Computed values

Task: estimate the r²SCAN+rVV10 result for a free-standing (100) slab of monoclinic (P21/c) HfO2 with 6 cation layers (NH groups replacing surface oxygen one for one, 1 per 27 Å² on each face) (remark: not checked against measurements; sensitive to the arrangement of H; the k-mesh can miss a band edge).
Answer: mean ionization potential (IP) of the top and bottom surfaces 6.17 eV, electron affinity E_vac − EC (avg. of both sides) 1.92 eV and calculated bandgap energy (counting any surface states) 4.25 eV

Q: What does GGA-PBEsol give for randomly distributed substitutional Cu on Al sites in CuAl (#12) (Al-site fraction 24%, overall site fraction 12.0/100) (remark: a cell changed shape, which a film might not allow)?
A: The minimum interatomic distance r_min for Al-Al pairs is 2.69 Å, the minimum Al–Cu nearest-neighbor distance is 2.34 Å and the minimum interatomic distance r_min for Cu-Cu pairs is 2.35 Å.

Task: estimate the r²SCAN with HSE06 band edges result for a Sn-on-Pb substitution (Sn_Pb) in PbZrO3 (#55) (Wyckoff site 4g, coordinated by 4 O atoms, average bond length 2.50 Å) (remark: such peaks were too low in GaN).
Answer: peak emission energy Eem for electron capture at charge +2 (if radiative) 0.77 eV

Q: What does r²SCAN + one-dimensional multiphonon theory with HSE06 coupling give for a pair made of a monovacancy and a substitutional In atom (V_Si–In_Si) in Si (total magnetization (μB): 0 for q = +1, 1 for q = 0) (remark: it has rearranged away from the named sites; other routes probably dominate; such values missed their lab check badly, and real capture can be far faster)?
A: The direct multiphonon-emission cross section for valence-band hole capture at room temperature, q = 0 is 5e-17 cm².

Task: estimate the HSE result for a B-on-C substitution (B_C) in 3C-SiC (#216).
Answer: d_min(B–Si), q = +1 1.95 Å, Δr(B) from the lattice site, q = +1 0.06 Å, d_min(B–Si), q = 0 1.93 Å and Δr(B) from the lattice site, q = 0 0.06 Å

Task: estimate the DFT-LDA result for perovskite-structured LaAlO3 (Imma phase under -2% (110) epitaxial strain) (remark: not checked against measurements).
Answer: strain-induced energy change ΔE from the zero-stress state 54.6 meV per formula unit and ⟨σ∥⟩ (tension positive) -9.2 GPa

Task: estimate the rev-vdW-DF2 with spin-orbit coupling result for a 5-layer stack of WSe2 in AbA CaC AbA BcB CaC stacking (stacking written from the bottom layer up, anion sites capitalized) (remark: not checked against measurements).
Answer: difference in mean electrostatic potential at the atomic sites (layer 2 minus layer 1, counted from the bottom) 59.7 mV, difference in mean electrostatic potential at the atomic sites (layer 3 minus layer 2, counted from the bottom) -51.2 mV, difference in mean electrostatic potential at the atomic sites (layer 4 minus layer 3, counted from the bottom) -53.0 mV and difference in mean electrostatic potential at the atomic sites (layer 5 minus layer 4, counted from the bottom) -61.3 mV

Q: What does r²SCAN on HSE06 geometries give for a pair made of the Ga vacancy and an O-on-As substitution (V_Ga–O_As) in GaAs (charge 0, spin 1, about Cs symmetry, nucleus: O with 3 Ga at 2.00 Å, part of the defect, 4.43 Å from the atom with the most spin) (remark: in a test radical the isotropic part was over 25% off the all-electron value)?
A: The Fermi contact hyperfine coupling a_iso of ¹⁷O is -0.19 MHz and the ¹⁷O dipolar hyperfine coupling T (A∥ = a_iso + 2T) is 0.15 MHz.